Computed values

Calculations on CH3CH2CH3 on Si-terminated TaSi2(10-12) with optB88-vdW//rev-vdW-DF2 (remark: the same calculation in rev-vdW-DF2 missed its lab check on binding energies) yield a ΔG of adsorption at 200 °C and a pressure of 10 Pa, harmonic adsorbate model of 0.65 eV, a ΔG of adsorption at 300 °C and a pressure of 10 Pa, harmonic adsorbate model of 0.86 eV and a ΔG of adsorption at 400 °C and a pressure of 10 Pa, harmonic adsorbate model of 1.06 eV. With ωB97M-V//ωB97X-D3(BJ), we obtain for the gas-phase ion-pair formation e⁻ + Zn(NHtBu) → Zn⁺ + NHtBu⁻ + e⁻ (remark: not checked against measurements) a thermochemical threshold at 0 K of 9.43 eV. With CCSD(T)//ωB97X-D3(BJ), we obtain for the gas-phase ligand exchange SiH2Cl2 + SiH3N(CH3)2 → SiHCl2N(CH3)2 + SiH4 (remark: not checked against measurements) a ΔH of reaction at 298 K of -33.4 kJ/mol. With r2SCAN+rVV10, we obtain for a free-standing wurtzite (P6_3mc) GaN(11-20) slab with 16 cation layers (bare) (remark: not checked against measurements) a mean effective coordination number CN_eff for cation plane 7 from the top surface and its counterpart from the bottom surface of 4.0 and a mean effective coordination number CN_eff for cation plane 8 from the top surface and its counterpart from the bottom surface of 4.0. Calculations on a surface Zn atom (bonded to 3 O, and to Cl of the adsorbate; 1.5 Å below the adsorbate-free surface's top heavy atom; one of 2 alike) beside reacted HCl (split into Cl (on Zn) and H (on O)) on clean amorphous InGaZnO4 (coverage 0.86 per nm²) with HSE06 ΔSCF on r2SCAN+rVV10 geometries (remark: its lab check passed, but had no case like this; one small patch, and a learned potential made the glass; other products may be lower) yield a Zn 2p3/2 relative binding energy (substrate line set to zero) of 0.33 eV. With scalar-relativistic r2SCAN, we obtain for a pair of neutral Co and W atoms in vacuum (lowest electronic state found, the interaction energy over the bare nuclei's repulsion) (remark: not checked against measurements; r2SCAN's free Co atom has a configuration that isn't the lowest in CCSD(T); lacks spin-orbit coupling, which matters here) a screening function χ at an internuclear separation of 1.6 Å of 0.000118, a screening function χ at an internuclear separation of 1.8 Å of -5.82e-05 and a screening function χ at an internuclear separation of 2 Å of -0.000111. Calculations on W on Hf's site in HfZrO4 in Pc (net spin 2 μB at charge -2 and 1 μB at charge -3) with HISS (remark: one charge is never the lowest (negative U); from an extrapolated curve; such values missed their lab check) yield a structural relaxation energy of the q = -3 state from the atomic positions of the q = -2 state of 1.51 eV and an electron–phonon coupling strength (Huang–Rhys factor) in charge state -3, from the geometry of charge state -2 of 70. Calculations on tungsten at an interstitial site (W_i) in 4H-silicon carbide in P63mc (4H polytype, charge +1, spin 1/2, about C3v symmetry, nucleus: Si with 4 C at 1.83 to 1.88 Å, 3.99 Å from the atom with the most spin, mean of 3 alike) with PBEsol on HSE06 geometries (remark: the isotropic part lacks core polarization) yield an isotropic ²⁹Si hyperfine parameter A_iso of 0.96 MHz and an axial component b of the ²⁹Si hyperfine tensor (A∥ = a + 2b) of -0.45 MHz. With HSE06 ΔSCF, we obtain for a Hf atom (bonded to 6 O at 2.04 to 2.24 Å; 2.3 Å from the defect's centre; 3.7 Å into the amorphous HfO2 from the interface) at an O vacancy (charge +1; spin moment 1 μB; 4.1 Å into the amorphous HfO2 from the interface) in a stack of HfO2 on Al2O3 (both amorphous) (remark: atoms' shifts narrowly missed their lab check; one small model of the interface; the mean of any spin-split line; includes a wider rearrangement of the stack; includes a move of the unpaired electrons, which photoemission may not show; the frozen core made Hf's shifts 21% too large in test molecules) a Hf 4f core-level shift with respect to the mean binding energy in the interior of a-HfO2 without the defect of -0.71 eV. Calculations on oxygen at an interstitial site (O_i) in silicon carbodiimide nitride (Si2CN4) in Aea2 with r²SCAN yield a Bader charge of the O atom in charge state 0 of -1.04 e and a Bader charge of the O atom in charge state -2 of -1.65 e. With B2GP-PLYP-D3(BJ)//ωB97X-D3(BJ), we obtain for the gas-phase ion-pair formation e⁻ + SnCl2(NEt2) → SnCl(NEt2)⁺ + Cl⁻ + e⁻ (remark: not checked against measurements) a thermochemical threshold at 0 K of 6.30 eV. With r2SCAN+rVV10 on rev-vdW-DF2 geometries, we obtain for an ordered monolayer of the phosphonic acid C4H11O3P (R-PO(OH)2 → RPO3* + H2, R = butyl) on clean Cu(100) single-crystal surface (3.94 molecules per nm², 1 per cell) (remark: not checked against measurements) an energy of reaction per attached molecule starting from the unfunctionalised substrate and the gas (negative if downhill) of -1.98 eV and a substrate work function before coating of 4.66 eV. With r²SCAN, we obtain for an O atom (bonded to 2 Ga and 1 Zn; 3.22 Å from the defect) at interstitial H (charge -1; as a hydroxyl; nearest metals Ga at 2.4 Å, Zn at 2.7 Å, Ga at 2.9 Å, In at 3.1 Å and In at 3.2 Å) in amorphous In-Ga-Zn oxide (In:Ga:Zn = 1:3:2) (remark: such values missed their lab check; a learned potential made the glass; metals trap two of the electrons, and in HSE06 such forms are almost never as stable as charge +1; includes a lasting rearrangement of the glass) a ¹⁷O quadrupolar coupling constant C_Q of 5.88 MHz and an electric field gradient asymmetry parameter of 0.62. Calculations on CH* decomposition to C* and H* over oxygen-covered Mo(110) (10.7 O adatoms per nm²) (1.12 nm² cell) with optB88-vdW//rev-vdW-DF2 (remark: the same calculation in rev-vdW-DF2 missed its lab check on clean surfaces' barriers; the layer rearranges into a lower form than its reference; the layer has a lower arrangement that the search missed; the layer rearranges into a higher form than its reference, and a lower one may exist) yield a reverse activation barrier from the separately adsorbed products of 1.08 eV. Calculations on a pair of neutral Br and Hg atoms in vacuum (lowest electronic state found, relative to the separate atoms) with scalar-relativistic CCSD(T) (remark: not checked against measurements) yield a pair interaction energy at an interatomic distance of 1.8 Å of 6.495 eV, a pair interaction energy at an interatomic distance of 2 Å of 1.879 eV, a pair interaction energy at an interatomic distance of 2.2 Å of 0.009 eV and a pair interaction energy at an interatomic distance of 2.4 Å of -0.607 eV. Calculations on the reaction Ru(tmm)(CO)3 → Ru(tmm)(CO)2* + CO (Ru(tmm)(CO)3 = tricarbonyl(trimethylenemethane)ruthenium) at a full inhibitor layer of trimethoxy(propyl)silane (bound by Si(nPr)(OMe)3 + H* → SiC5H13O2* + CH4O; 2.0 per nm²) on amorphous TiO2 with 4.1 OH per nm² (1.46 nm² cell, gas at 10 Pa) with transition-state theory on HSE06-D3(BJ)//r2SCAN+rVV10 (remark: not checked against measurements; one patch of a glass that a learned potential made; with estimated vibrations) yield a log10 of the forward rate constant from the adsorbed state (s⁻¹) at 250 °C of -5.7. With r2SCAN+rVV10//rev-vdW-DF2, we obtain for the reaction Ti(CH3)CpCl2* + H* → TiCpCl2* + CH4* on Al-terminated Al3Ti(110) (remark: the same calculation in rev-vdW-DF2 missed its lab check; the barrier may be far too high, as the path may not begin at the reactant's lowest pose) an activation energy relative to the separately adsorbed reactants of 1.03 eV. With scalar-relativistic LDA, we obtain for a pair of neutral Ne and Na atoms in vacuum (lowest electronic state found, relative to the separate atoms) (remark: not checked against measurements) a pair interaction energy at an interatomic distance of 1.4 Å of 4.578 eV, a pair interaction energy at an interatomic distance of 1.5 Å of 2.777 eV, a pair interaction energy at an interatomic distance of 1.6 Å of 1.689 eV, a pair interaction energy at an interatomic distance of 1.8 Å of 0.637 eV, a pair interaction energy at an interatomic distance of 2 Å of 0.252 eV and a pair interaction energy at an interatomic distance of 2.2 Å of 0.106 eV. With harmonic transition-state theory on r2SCAN+rVV10//rev-vdW-DF2, we obtain for the bond-breaking step BH3* → BH2* + H* on fluorine-precovered ruthenium (0001), 11.8 F nm⁻² (1.02 nm² cell) (remark: the same calculation in rev-vdW-DF2 missed its lab check on clean surfaces' barriers; the barrier may be too high, as the path starts above the reactants' lowest state; any barrier to entering the layer is left out) a log10 γ (reaction probability per gas-phase collision with the surface, no blocking by the layer, 300 °C) of 0.0. Calculations on the surface reaction Ti(NH)I2(ads) → Ti(HI)NI(ads) on TiN(100) with N/Ti termination with harmonic transition-state theory on RPBE//rev-vdW-DF2 yield a log10 of the forward rate coefficient in s⁻¹ at 200 °C of -15.8, a log10 of the forward rate coefficient in s⁻¹ at 300 °C of -10.7, a log10 of the forward rate coefficient in s⁻¹ at 400 °C of -7.1 and a log₁₀ of the backward rate constant k_b (s⁻¹) at 300 °C of 9.5. With transition-state theory on r2SCAN+rVV10, we obtain for the reaction Si-O + NH3 → Si-NH2 + H-O of one molecule with one Si-O bond in porous organosilicate glass (SiCOH) with a CH3:Si ratio of 2:3 (Si27C18O45H54 model) (at one 1.62 Å bond picked as typical, with the attacked Si bonded to 3 O and 1 C, and the leaving O to 2 Si at an angle of 141° to the bond) (remark: not checked against measurements; the glass is a bond-switching model; no tunnelling or back reaction) a pre-exponential factor including the ZPE term at 25 °C (log10 of the value in s⁻¹) of 12.1, a common logarithm of the rate constant in s⁻¹ at T = 400 °C, given a molecule neighboring the bond of -2.8, a log10(r/s⁻¹) for the per-bond rate r at 400 °C and an equilibrium gas pressure of 1 bar of -6.7, a pre-exponential factor including the ZPE term at 400 °C (log10 of the value in s⁻¹) of 11.2, a common logarithm of the rate constant in s⁻¹ at T = 900 °C, given a molecule neighboring the bond of 2.8 and a log10(r/s⁻¹) for the per-bond rate r at 900 °C and an equilibrium gas pressure of 1 bar of -1.4. Calculations on IrHF2⁺ formation from gas-phase IrHF3 (e⁻ + IrHF3 → IrHF2⁺ + F + 2e⁻) with CCSD(T)//ωB97X-D3(BJ) (remark: not checked against measurements) yield a thermochemical threshold at 0 K of 13.19 eV. With rev-vdW-DF2, we obtain for Rh(acac)3 adsorbed on Si-terminated MnP-type RhSi(011) (axes b < a < c) precovered with 2.5 N(CH3)2 per nm² (1.58 nm² cell, acac: acetylacetonate) (remark: this method missed its lab check on clean surfaces; it binds differently on the clean surface) a shift in adsorption energy vs. the clean surface (positive if weaker) of 0.59 eV. Calculations on a short-circuited capacitor of tetragonal P4mm KNbO3(001) with Ru-terminated RuAl(001) electrodes (17 cation planes thick, ending in KO, CsCl-type RuAl strained to fit the film, abrupt single-domain model, planes counted from the interface that the polarization points away from) with r2SCAN+rVV10 (remark: not checked against measurements; the electrode is strained by up to 5.8%) yield a g(E_F) for cation layer 7 of 3.9e-05 per eV per cation, a g(E_F) for cation layer 8 of 0.0032 per eV per cation, a g(E_F) for cation layer 9 of 0.00012 per eV per cation, a g(E_F) for cation layer 10 of 0.012 per eV per cation, a g(E_F) for cation layer 11 of 0.00037 per eV per cation and a g(E_F) for cation layer 12 of 0.035 per eV per cation. With GGA-PBEsol, we obtain for the band of the Si-O stretch of O bonded to Hf and Si (mixed with the Hf-O stretch of O bonded to Hf and Si; one mode per cell) at the reacting site after the step Hf-O-H* + ZrCl4 → Hf-O-ZrCl3* + HCl (earlier: HfCl4 binds at O-H and loses Cl as HCl, then H2O replaces the grafted group's Cl with OH, releasing HCl (three times)) on α-cristobalite SiO2(101) with 4.9 single silanols per nm² (1.6 nm² cell) (remark: not checked against measurements; the product may have lower forms) an absolute IR intensity A per cell (E-field perpendicular to the surface) of 180 km/mol. Calculations on Cl adatom on Rh(211) with detailed balance with unit sticking on optB88-vdW//rev-vdW-DF2 (remark: the same calculation in rev-vdW-DF2 missed its lab check on binding energies) yield a desorption rate constant at 200 °C, log10(k/s⁻¹) of -26.2, a desorption rate constant at 300 °C, log10(k/s⁻¹) of -19.1 and a desorption rate constant at 400 °C, log10(k/s⁻¹) of -14.2. Calculations on ZrSi2-type LuGe2 ((001) top surface, current in that plane and perpendicular to [100], single crystal with fully diffuse surfaces) with r2SCAN + a Boltzmann size-effect model (remark: not checked against measurements; its bulk resistivity comes from a calculation that missed its lab check) yield a resistivity at 295 K for a film thickness of 5 nm of 72.6 μΩ-cm, a resistivity at 295 K for a film thickness of 10 nm of 59.5 μΩ-cm and a resistivity at 295 K for a film thickness of 20 nm of 52.5 μΩ-cm. With r2SCAN+rVV10, we obtain for NH3 adsorbed on bare amorphous Al2O3 (coverage 0.90 per nm², intact) (remark: not checked against measurements; one small patch, and a learned potential made the glass) an adsorption energy, negative when adsorption is favourable of -1.61 eV. With GGA-PBEsol, we obtain for magnesium substituted for copper at the (101)[010] symmetrical tilt grain boundary in theta-CuAl2 (one solute atom per 0.92 nm²) (remark: not checked against measurements; a lower structure of the clean boundary exists) a change in ideal work of separation per segregant atom, Rice-Wang thermodynamic model, segregant at its most favourable site on either fracture surface (negative if embrittling) of -1.31 eV. Calculations on the surface step NH3* + Cl* ⟶ NH2* + HCl* on RuSi(110) with the CsCl structure and mixed Ru/Si termination with harmonic transition-state theory on rev-vdW-DF2 (remark: this method missed its lab check on barriers) yield a log10 of the forward rate coefficient in s⁻¹ per surface site at 200 °C, for unit coverages of the reactants of -1.0, a log10 of the forward rate coefficient in s⁻¹ per surface site at 300 °C, for unit coverages of the reactants of 1.2, a log10 of the forward rate coefficient in s⁻¹ per surface site at 400 °C, for unit coverages of the reactants of 2.8 and a log10 of the reverse rate constant in s⁻¹ at 300 °C, per site at unit coverages of 11.0. Calculations on one Sn atom on free-standing graphene with a divacancy whose 4 rim atoms are each terminated by one H (at the transition state for passing through) with r2SCAN+rVV10 yield a normal distance to the central plane of the 2D layer of 0.01 angstrom, a q_Bader(Sn) of 1.55 e, a Hirshfeld spin population of Sn, N↑ − N↓ of 0.00 μB, a total magnetisation of 0 μB, a shortest Sn–C interatomic distance of 2.20 angstrom and a deformation energy of the sheet of 6.31 eV. Calculations on an O vacancy holding two H (charge +1; as two H on metals; the missing O was bonded to 1 Ga and 2 Zn; nearest metals Ga at 1.9 Å, Zn at 2.0 Å, Zn at 2.2 Å, Zn at 3.2 Å and Ga at 3.3 Å) in amorphous mixed oxide of indium, gallium and zinc in the atomic proportions 1:1:2 with LAK on r2SCAN geometries (remark: not checked against measurements; a learned potential made the glass; the structure isn't a minimum in HSE06; this form is never the stable one in HSE06) yield a square root of the second central moment of the full EPR spectrum due to In, Ga and H hyperfine interactions of 13.1 mT, a residual In, Ga and H hyperfine-induced ESR width without the dominant nucleus (SD of the full spectrum about its centre) of 6.2 mT and a spin participation ratio (as a fraction of a cell of about 160 atoms) of 0.076.